DFT results

| compound | space group | method | Hf 5d PDOS per atom integrated over occupied states | centre of gravity of the occupied Hf 5d states with respect to the Fermi energy [eV] | Au 5d PDOS per atom integrated over occupied states | centre of gravity of the occupied Au 5d states with respect to the Fermi energy [eV] |
|---|---|---|---|---|---|---|
| MgHfAu2 | P4/mmm | r2SCAN | 3.2 | -2.72 | 9.6 | -5.28 |